Calculated properties

Formula & Space group & System & Method & Bulk modulus [GPa] & observed \\
\hline
FePRe & Pnma & - & r2SCAN meta-GGA & 313 & - \\
AlF$_6$MgNa & P2$_1$ & - & r2SCAN meta-GGA & 62 & - \\
NaNbO3 & R3c & - & r2SCAN meta-GGA & 119 & NaNbO3 (Pbcm): bulk modulus 157.5 GPa (298 K) \\
FeGeTi & P$\bar{6}$2m & spin-paired calculation & r2SCAN meta-GGA & 190 & - \\
CuLaPb & P6$_3$mc & - & r2SCAN meta-GGA & 65 & - \\
AlCoMnTa & F$\bar{4}$3m & - & r2SCAN meta-GGA & 228 & - \\
NbO$_4$Tl & I4$_1$md & - & r2SCAN+rVV10 & 192 & - \\
Ba$_2$NO$_3$Re & Immm & - & r2SCAN meta-GGA & 140 & - \\